Formula & System & Theory & Result \\
\hline
aqueous-phase [Si(C$_{2}$H$_{4}$NO$_{2}$)(OH)$_{3}$] & trigonal bipyramidal, singlet, ligand bound by 1 amine N and 1 carboxyl O; ligand, in any protonation state: glycinate & ωB97M-V/SMD//B3LYP-D4 with no outer waters & Si partial atomic charge (IAO) 1.88 e; intrinsic atomic orbital charge on the glycinate ligand -0.32 e; mean IAO charge of the hydroxo ligands -0.52 e; highest IAO charge on any H atom 0.414 e \\
aqueous [Si(C2H3O2)2(OH)3]⁻ & trigonal bipyramidal, singlet, ligand bound by 2 carboxyl O; ligand, in any protonation state: acetate & ωB97M-V/SMD//B3LYP-D4 with no outer waters & Si partial atomic charge (IAO) 1.86 e; mean intrinsic atomic orbital charge per acetate ligand -0.60 e; mean IAO charge of the hydroxo ligands -0.55 e; highest IAO charge on any H atom 0.406 e \\
[SiF$_{4}$(OH)]⁻ in aqueous solution & trigonal bipyramidal, singlet & ωB97M-V/SMD//B3LYP-D4 with no outer waters & Si partial atomic charge (IAO) 2.05 e; average intrinsic atomic orbital (IAO) charge per F ligand -0.63 e; net IAO charge on coordinated hydroxide -0.52 e; highest IAO charge on any H atom 0.410 e \\